Computed values

| Crystal | Space group | Functional | Remark | Heat of formation [eV per atom] |
|---|---|---|---|---|
| Sn2SeTe | P4/nmm | PBEsol | - | -0.35 |
| tetragonal CdPd5Se | #123 | LDA | doubtful: it includes the strain energy of another functional's geometry | -0.27 |
| monoclinic ZrHfY2N2O4 | #5 | PBEsol | - | -2.85 |
| cubic InMn4Nb | #216 | PBEsol | - | -0.05 |
| HfTa2Ru3 | P4/mmm | AM05 | doubtful: it includes the strain energy of another functional's geometry | -0.42 |
| tetragonal KCsSe | #131 | MACE-MPA-0 (machine-learned potential) | - | -1.07 |
| tetragonal InPd3Mg4 | #123 | PET-OMAD-S (machine-learned potential) | doubtful: it relaxed to a cell whose proportions differ from the given one's by over 8% | -0.55 |
| CsAuTe2Se | C2/c | vdW-DF-cx | doubtful: it includes the strain energy of another functional's geometry | -0.40 |
| cubic InPdHfLi | #216 | SevenNet-l3i5 (machine-learned potential) | - | -0.49 |
| triclinic TiZrHfTeSe5 | #1 | HSE06+D3(BJ) | - | -1.35 |
| tetragonal La2Al | #123 | r2SCAN+D3(BJ) | - | -0.23 |
| monoclinic W2Te3Se | #8 | rVV10 | - | -0.08 |
| hexagonal Al3CuNiAuY3 | #174 | optB86b-vdW | - | -0.67 |
| tetragonal Au2Ag2Sr | #139 | PBEsol | - | -0.34 |
| orthorhombic CuIrZr | #63 | optB88-vdW | - | -0.64 |
| monoclinic MgSbSeSI | #12 | PET-OMat-S (machine-learned potential) | - | -0.75 |
| K4SiCN4 | C2/m | r2SCAN | - | -0.40 |
| ScPdGa5 | P4/mmm | WC | - | -0.53 |
| tetragonal Cd5S4Se | #82 | r2SCAN | - | -0.81 |
| tetragonal Ir2NbCd | #123 | SevenNet-0 (machine-learned potential) | - | -0.35 |
| monoclinic Ag2Na2Br3I | #5 | r2SCAN | - | -1.11 |
| tetragonal PdRhLa2 | #123 | PET-OMat-S (machine-learned potential) | - | -0.72 |
| FrCsAgGaCl6 | F-43m | PET-MAD-S 1.6 (machine-learned potential) | - | -1.64 |
| tetragonal GaYO2Te | #99 | LDA | - | -2.31 |
| hexagonal InWTaC | #187 | HSE06 | - | -0.15 |
| cubic Ir2Si | #225 | SCAN | - | -0.54 |
| cubic SnHfPd6 | #225 | HSE06 | doubtful: it includes the strain energy of another functional's geometry | -0.85 |
| hexagonal Sc2GeO | #194 | r2SCAN | - | -1.90 |
| tetragonal CdMgSe2 | #123 | WC | - | -0.93 |
| monoclinic In4BAsP2Sb2 | #8 | mBEEF | doubtful: it includes the strain energy of another functional's geometry | -0.10 |
| orthorhombic Nb4C3N | #65 | PBEsol | - | -0.79 |
| tetragonal Rh6ZrHf | #123 | r2SCAN | - | -0.76 |